Computed values

## rhombohedral AlCu [R-3m, No. 166], uniaxially strained by +2.4% along [0001]
EAM (force field) results
strain energy: 4.620 meV per atom
stress along the uniaxial loading direction (positive for tension): 4.704 GPa

## orthorhombic BaSrCuO3 [Imm2, No. 44], (001) plane strained biaxially by -0.75%
SevenNet-l3i5 (machine-learned potential) results
strain energy: 0.877 meV per atom
average in-plane stress (σ_xx + σ_yy)/2 (tensile > 0): -1.163 GPa

## Sc2Ta2GaAs [F222], -0.8% biaxial strain in the (010) plane
PET-MAD-S 1.6 (machine-learned potential) results
strain energy: 1.601 meV per atom
average in-plane stress (σ_xx + σ_yy)/2 (tensile > 0): -1.812 GPa

## hexagonal PtSn, uniaxially strained by +1% along [11-20]
WC results
remark: doubtful: it includes the strain energy of another functional's geometry
strain energy: 1.329 meV per atom

## hexagonal Ta2Nb2CN3 [P-6m2, No. 187], (0001) plane strained biaxially by -0.8%
SevenNet-l3i5 (machine-learned potential) results
strain energy: 1.668 meV per atom
average in-plane stress (σ_xx + σ_yy)/2 (tensile > 0): -3.115 GPa

## rhombohedral Sc4AlN5 [R-3m, No. 166], uniaxially strained by +1.2% along [0001]
PET-MAD-S 1.6 (machine-learned potential) results
strain energy: 2.090 meV per atom
stress along the uniaxial loading direction (positive for tension): 5.219 GPa

## YIn2GaO6 [R3], +2% uniaxial strain along [1-100]
PBE results
strain energy: 2.490 meV per atom
stress along the uniaxial loading direction (positive for tension): 3.122 GPa

## TiAl [P-6m2], +3% biaxial strain in the (0001) plane
MEAM (force field) results
strain energy: 15.33 meV per atom
average in-plane stress (σ_xx + σ_yy)/2 (tensile > 0): 4.899 GPa

## rock-salt scandium(III) nitride, (001) plane strained biaxially by +2%
revTPSS results
strain energy: 11.95 meV per atom
average in-plane stress (σ_xx + σ_yy)/2 (tensile > 0): 8.349 GPa

## rhombohedral CdMgSn2O6 [R3, No. 146], (11-20) plane strained biaxially by -1.2%
MACE-MPA-0 (machine-learned potential) results
strain energy: 2.576 meV per atom
average in-plane stress (σ_xx + σ_yy)/2 (tensile > 0): -2.801 GPa

## SrZrPt2Bi2 [R3m], +2.25% biaxial strain in the (0001) plane
PET-MAD-S 1.6 (machine-learned potential) results
strain energy: 11.21 meV per atom
average in-plane stress (σ_xx + σ_yy)/2 (tensile > 0): 3.008 GPa

## CoCu2 [I4/mmm], +3.6% shear strain between [001] and [100]
MEAM (force field) results
strain energy: 3.755 meV per atom
σ_shear: 2.857 GPa